formula, space group, case, theory, remark, result
Sc2InN3, Pmmn, -, r²SCAN, -, lattice parameter a 3.230 Å; lattice parameter b 4.554 Å; unit-cell edge length c 9.627 Å; mass density 5.788 g/cm3; nearest-neighbor distance averaged over all atoms 2.245 Å; minimum interatomic distance 2.214 Å
Ba3Sr3Ca, P63/m, -, HSE06, -, theoretical band gap 0.00 eV
HfNbCSn, P-3m1, -, MACE-MPA-0 (machine-learned potential), -, formation energy -0.66 eV/atom
Ge4SeTe3, Cm, "neutral tellurium self-interstitial, periodic cell with 24 atoms", r²SCAN, "doubtful: the cells may differ in a second way, such as a distortion that only some of them made, so their differences needn't come from the stated change", largest displacement of a host atom 0.822 Å
(110)-oriented WMn2Si surface, Fm-3m, 4.1 Å thick, WC, -, work function 4.65 eV
(001)-oriented LaRuIn4 surface, Pmma, 22.2 Å thick, HSE06, -, theoretical band gap 0.00 eV
Hf2GeSiO8, Cmm2, "zirconium replacing hafnium (site 1 of 2), substitution level 1/8", HSE06, -, theoretical widest DOS gap near the Fermi level EF 4.605 eV; theoretical occupied-unoccupied gap 4.605 eV
TaMo2ReSe8, Pmm2, -, HSE06, -, average DOS within approximately ±0.4 eV of the Fermi level 0.256 states/eV per atom; spin polarization ratio near the Fermi energy 5.25 %; largest local spin magnetic moment μ_spin 0.406 μB
MgNi2Si2, I4/mmm, "(100) surface, 11.4 Å film", LDA, -, average DOS within approximately ±0.2 eV of the Fermi level 0.463 states/eV per atom
MAX-phase Ti2GaC, -, "scandium replacing titanium, substitution level 1/16", r²SCAN, -, substitutional energy 0.55 eV
(0001)-oriented Zr3NO surface, R-3, 10.4 Å thick, HSE06, doubtful: it includes the strain energy of another functional's geometry, E_surf 1.76 J m⁻²
(100)-oriented Ni6SnSe2 surface, I4mm, 7.3 Å thick, SOGGA, doubtful: it includes the strain energy of another functional's geometry, E_surf 1.49 J m⁻²
Sc2NiAl4Si2, -, "film, in (001) orientation,, ~9 Å thick, indexed on the ordered crystal's axes, outermost Sc replaced by Lu", TM, doubtful: the cell isn't fully relaxed, average DOS within approximately ±0.2 eV of the Fermi level 0.558 states/eV per atom
Rb2LiCdF6, Fm-3m, "neutral rubidium self-interstitial, periodic cell with 40 atoms", r2SCAN+SOC, "doubtful: the average over energy may be far from the value at the Fermi level itself, and can even change the other way", average DOS within approximately ±0.4 eV of the Fermi level 0.505 states/eV per atom
As2O3, C2, -, r2SCAN+D3(BJ), -, lattice parameter a 8.423 Å; lattice parameter b 4.480 Å; unit-cell edge length c 5.225 Å
Mg2TaPt3, P4/mmm, -, r²SCAN, -, lattice parameter a 2.899 Å; unit-cell edge length c 11.23 Å